First-principles data

[kinetic Monte Carlo on the mean of r²SCAN and BEEF-vdW] oxygen on Pt_ML/Ru(0001) exposed to 1 L O2 at 350 K: oxygen surface coverage = 0.00 ML
[CCSD(T) at the basis limit] GeH2 insertion into H3C-GeH3: energy barrier of the insertion reaction = 78.52 kJ mol⁻¹, ΔE of reaction = -177.00 kJ mol⁻¹